Simulation summary

| formula | system | functional | remark | result |
|---|---|---|---|---|
| CH3CCH(ads) on Mo(321) | - | rev-vdW-DF2 | this method missed its lab check | adsorbate binding energy (negative = attractive) -3.73 eV; E_f (vs. CH4(g), H2(g)) 1.10 eV |
| H2 adsorbed on Si(111), with one H on each top Si atom | coverage 0.87 per nm², intact | ωB97M-V//r²SCAN+rVV10 | not checked against measurements | electronic adsorption energy ΔE_ads, exothermic negative -0.03 eV |
| adsorbed BCl3 on TMS-capped α-cristobalite SiO2(101), 2.4 O-TMS/nm² and 2.4 OH/nm² | coverage 0.61 × 10¹⁴ cm⁻², molecular state | ωB97M-V//r²SCAN+rVV10 | not checked against measurements; distant slab atoms move, so it may depend on the cell's size; one of several forms of this termination; at best metastable, as a reacted form is lower in r2SCAN+rVV10 | electronic adsorption energy ΔE_ads, exothermic negative -0.67 eV |
| atomic N adsorbed on Ru(0001), with a full layer of H in fcc hollows | coverage 0.99 per nm² | vdW-DF2 | not checked against measurements; at best metastable, as a reacted form is lower in r2SCAN+rVV10; a bond of the surface opens | electronic adsorption energy ΔE_ads, exothermic negative -4.02 eV; E(adsorbate/surface) − E(surface) − ½E(N2) 1.10 eV |
| SOCl2/CoSi2(111), clean surface, Si-Co-Si trilayer termination | coverage 0.91 × 10¹⁴ cm⁻², molecular state | r²SCAN+rVV10 | not checked against measurements; at best metastable, as a reacted form is lower in r2SCAN+rVV10 | electronic adsorption energy ΔE_ads, exothermic negative -0.83 eV |
| ZnEt2 adsorbed on hydroxylated monoclinic HfO2(-111), with 2.3 terminal OH and 2.3 bridging OH per nm² | coverage 0.76 × 10¹⁴ cm⁻², molecular state | ωB97M-V//r²SCAN+rVV10 | not checked against measurements | electronic adsorption energy ΔE_ads, exothermic negative -1.60 eV |
| NO on bare alpha-Al2O3(0001) | coverage 0.73 × 10¹⁴ cm⁻², molecular state | rev-vdW-DF2//r²SCAN+rVV10 | not checked against measurements | electronic adsorption energy ΔE_ads, exothermic negative -0.62 eV |
| atomic O adsorbed on bare monoclinic ZrO2(001) | coverage 0.93 per nm² | HSE06-D3//r²SCAN+rVV10 | not checked against measurements; the surface is metastable, as it has a lower form | electronic adsorption energy ΔE_ads, exothermic negative -2.85 eV; E(adsorbate/surface) − E(surface) − ½E(O2) -0.13 eV |
| H2O on a-Si3N4 with 4.3 F and 4.3 NH per nm² | coverage 0.86 × 10¹⁴ cm⁻², molecular state | rev-vdW-DF2//r²SCAN+rVV10 | not checked against measurements; one small patch, and a learned potential made the glass; the surface is metastable, as it has a lower form; at best metastable, as a reacted form is lower in r2SCAN+rVV10 | electronic adsorption energy ΔE_ads, exothermic negative -0.56 eV |
| HBr on an initially clean TiO2(101) surface, anatase polymorph | coverage 0.86 × 10¹⁴ cm⁻², molecular state | r²SCAN+rVV10 | not checked against measurements; at best metastable, as a reacted form is lower in r2SCAN+rVV10 | electronic adsorption energy ΔE_ads, exothermic negative -0.44 eV |
| H2O2(ads) on Cu(111) | - | rev-vdW-DF2 | this method missed its lab check | adsorbate binding energy (negative = attractive) -0.38 eV; E_f (vs. H2O(g), H2(g)) 3.06 eV |
| HiPr-amd adsorbed on Al-terminated θ-CuAl2(001) | HiPr-amd: N,N'-diisopropylacetamidine | rev-vdW-DF2 | this method missed its lab check | adsorbate binding energy (negative = attractive) -1.85 eV; reaction energy to form it from the gases CH4, NH3 and H2 4.84 eV |
| adsorbed O atom on GaAs(110) with every outermost Ga capped by one OH and every outermost As by one H | θ = 0.74 nm⁻² | HSE06-D3//r²SCAN+rVV10 | not checked against measurements; the surface is metastable, as it has a lower form; at best metastable, as a reacted form is lower in r2SCAN+rVV10; a bond of the surface opens | electronic adsorption energy ΔE_ads, exothermic negative -4.17 eV; E(adsorbate/surface) − E(surface) − ½E(O2) -1.46 eV |
| GaMe3 adsorbed on Si0.5Ge0.5(100), with OH on each dimer's Si and H on its Ge, on alternate sides of the row | coverage 0.82 × 10¹⁴ cm⁻², molecular state | HSE06-D3//r²SCAN+rVV10 | not checked against measurements; one random arrangement of the alloy | electronic adsorption energy ΔE_ads, exothermic negative -1.04 eV |
| SiBr4 bound to the silicon-terminated (10-11) face of hexagonal-phase MoSi2 | - | rev-vdW-DF2 | this method missed its lab check | adsorbate binding energy (negative = attractive) -0.53 eV; reaction energy to form it from the gases HBr, SiH4 and H2 -3.53 eV |
| HN(CH3)2 on Si-terminated RhSi(011) (MnP prototype, axes b < a < c) | - | r²SCAN+rVV10//rev-vdW-DF2 | the same calculation in rev-vdW-DF2 missed its lab check | adsorbate binding energy (negative = attractive) -1.79 eV; reaction energy to form it from the gases CH4, NH3 and H2 0.32 eV |